Simulation summary

Co<sub>8</sub>Si (I4/mmm) by DFT (r2SCAN) → nearest-neighbour Co–Co distance 2.44 Å, d<sub>NN</sub>(Co–Si) 2.50 Å
Sc<sub>5</sub>MgIr<sub>4</sub> (P4/mmm) by DFT (r2SCAN) → d<sub>NN</sub>(Sc–Ir) 2.74 Å, d<sub>NN</sub>(Sc–Mg) 3.17 Å
Ba<sub>2</sub>Sr<sub>3</sub>Al<sub>5</sub>Sn (P-6m2) by DFT (r2SCAN) → nearest-neighbour Al–Al distance 2.72 Å, d<sub>NN</sub>(Ba–Al) 3.43 Å, d<sub>NN</sub>(Sr–Sn) 3.43 Å, d<sub>NN</sub>(Sr–Al) 3.44 Å
SrEuBi<sub>4</sub> (Amm2) by r²SCAN+rVV10 → nearest-neighbour Bi–Bi distance 3.15 Å, d<sub>NN</sub>(Eu–Bi) 3.37 Å, d<sub>NN</sub>(Sr–Bi) 3.43 Å
Ti<sub>10</sub>Si<sub>3</sub>Sb<sub>3</sub> (P-62m) by DFT (r2SCAN) → nearest-neighbour Ti–Ti distance 2.49 Å, d<sub>NN</sub>(Ti–Si) 2.61 Å, d<sub>NN</sub>(Ti–Sb) 2.69 Å
manganese aluminum (Pmma) by DFT (r2SCAN) → d<sub>NN</sub>(Mn–Al) 2.65 Å
ordered Ti<sub>2</sub>Ta<sub>0.5</sub>Nb<sub>0.5</sub> (P-1) by DFT (r2SCAN) → d<sub>NN</sub>(Ti–Nb) 2.67 Å, nearest-neighbour Ti–Ti distance 2.72 Å, d<sub>NN</sub>(Ta–Nb) 2.74 Å, d<sub>NN</sub>(Ti–Ta) 2.79 Å
Ba<sub>2</sub>FeNi<sub>2</sub>N<sub>2</sub> (Cmce) by DFT (r2SCAN) → d<sub>NN</sub>(Ni–N) 1.79 Å, d<sub>NN</sub>(Fe–N) 1.87 Å, d<sub>NN</sub>(Ba–N) 2.87 Å
NiPt<sub>3</sub> (P6<sub>3</sub>/mmc) by DFT (r2SCAN) → nearest-neighbour Pt–Pt distance 2.69 Å, d<sub>NN</sub>(Ni–Pt) 2.71 Å
Cs<sub>2</sub>YCd<sub>3</sub>F<sub>12</sub> (R-3m) by DFT (r2SCAN) → d<sub>NN</sub>(Cd–F) 2.14 Å, d<sub>NN</sub>(Y–F) 2.17 Å, d<sub>NN</sub>(Cs–F) 3.26 Å
Ta<sub>6</sub>Al<sub>7</sub> (R-3m) by DFT (r2SCAN) → nearest-neighbour Al–Al distance 2.53 Å, nearest-neighbour Ta–Ta distance 2.55 Å, d<sub>NN</sub>(Ta–Al) 2.81 Å
YSc<sub>2</sub>O<sub>4</sub> (Cmcm) by DFT (r2SCAN) → d<sub>NN</sub>(Sc–O) 2.08 Å, d<sub>NN</sub>(Y–O) 2.27 Å
K<sub>2</sub>PbCd<sub>2</sub>Te<sub>4</sub> (C2/m) by r²SCAN+rVV10 → d<sub>NN</sub>(Cd–Te) 2.76 Å, d<sub>NN</sub>(Pb–Te) 3.25 Å, d<sub>NN</sub>(K–Te) 3.61 Å
SrCa<sub>2</sub>Pt<sub>7</sub>B<sub>2</sub> (R-3m) by DFT (r2SCAN) → d<sub>NN</sub>(Pt–B) 2.17 Å, nearest-neighbour Pt–Pt distance 2.75 Å, d<sub>NN</sub>(Sr–Pt) 3.15 Å, d<sub>NN</sub>(Ca–Pt) 3.20 Å
Ba<sub>3</sub>Sr<sub>2</sub>Mg (Cmmm) by DFT (r2SCAN) → d<sub>NN</sub>(Ba–Mg) 3.77 Å, d<sub>NN</sub>(Ba–Sr) 3.97 Å
CrNi<sub>6</sub>Zn (P4/mmm) by DFT (r2SCAN) → d<sub>NN</sub>(Cr–Ni) 2.48 Å, nearest-neighbour Ni–Ni distance 2.48 Å, d<sub>NN</sub>(Ni–Zn) 2.50 Å
La3In2Ga (P-3m1) by DFT (r2SCAN) → d<sub>NN</sub>(La–Ga) 3.34 Å, d<sub>NN</sub>(La–In) 3.35 Å
CaBeF4 (I41/amd) by DFT (r2SCAN) → d<sub>NN</sub>(Be–F) 1.56 Å, d<sub>NN</sub>(Ca–F) 2.30 Å
Ca<sub>3</sub>Au<sub>8</sub>Bi (R3m) by DFT (r2SCAN) → nearest-neighbour Au–Au distance 2.77 Å, d<sub>NN</sub>(Ca–Au) 3.16 Å, d<sub>NN</sub>(Au–Bi) 3.28 Å
PaPuV<sub>2</sub>O<sub>8</sub> (P1) by DFT (r2SCAN) → d<sub>NN</sub>(V–O) 1.83 Å, d<sub>NN</sub>(Pa–O) 2.17 Å, d<sub>NN</sub>(Pu–O) 2.25 Å
Sc<sub>3</sub>Ni<sub>2</sub>Si<sub>4</sub> (Pnma) by DFT (r2SCAN) → d<sub>NN</sub>(Ni–Si) 2.27 Å, d<sub>NN</sub>(Sc–Si) 2.61 Å
Ni<sub>5</sub>PdCu<sub>6</sub> (Immm) by DFT (r2SCAN) → nearest-neighbour Ni–Ni distance 2.44 Å, d<sub>NN</sub>(Ni–Cu) 2.45 Å, d<sub>NN</sub>(Ni–Pd) 2.56 Å
Hf4Fe2Sn5 (P2/m) by DFT (r2SCAN) → d<sub>NN</sub>(Hf–Fe) 2.65 Å, d<sub>NN</sub>(Fe–Sn) 2.66 Å, nearest-neighbour Sn–Sn distance 3.02 Å
CsBa<sub>2</sub>Co<sub>2</sub>F<sub>11</sub> (I-4m2) by r²SCAN+U → d<sub>NN</sub>(Co–F) 1.90 Å, d<sub>NN</sub>(Ba–F) 2.76 Å, d<sub>NN</sub>(Cs–F) 3.10 Å
La<sub>6</sub>Sb<sub>5</sub>P (C2/m) by r²SCAN+rVV10 → d<sub>NN</sub>(La–P) 3.11 Å, d<sub>NN</sub>(La–Sb) 3.22 Å
Rb6HgO2 (P-31m) by r²SCAN+rVV10 → d<sub>NN</sub>(Rb–O) 2.73 Å, d<sub>NN</sub>(Rb–Hg) 3.77 Å
TlSbSiSe4 (P21/m) by r²SCAN+rVV10 → d<sub>NN</sub>(Si–Se) 2.22 Å, d<sub>NN</sub>(Sb–Se) 2.68 Å, d<sub>NN</sub>(Tl–Se) 3.23 Å
CsUCl<sub>5</sub> (C2/c) by r²SCAN+U → d<sub>NN</sub>(U–Cl) 2.57 Å, d<sub>NN</sub>(Cs–Cl) 3.50 Å
UIr3 (Pm-3m) by DFT (r2SCAN) → d<sub>NN</sub>(U–Ir) 2.85 Å
La<sub>4</sub>N<sub>2</sub>Se<sub>3</sub> (Pnma) by r²SCAN+rVV10 → d<sub>NN</sub>(La–N) 2.30 Å, d<sub>NN</sub>(La–Se) 2.97 Å
Fe<sub>5</sub>Si<sub>3</sub> (Im-3m) by DFT (r2SCAN) → nearest-neighbour Fe–Fe distance 2.38 Å, d<sub>NN</sub>(Fe–Si) 2.38 Å
Na<sub>2</sub>Li<sub>8</sub>U<sub>11</sub>W<sub>2</sub>O<sub>44</sub> (P-1) by DFT (r2SCAN) → d<sub>NN</sub>(W–O) 1.74 Å, d<sub>NN</sub>(U–O) 1.82 Å, d<sub>NN</sub>(Li–O) 1.99 Å, d<sub>NN</sub>(Na–O) 2.47 Å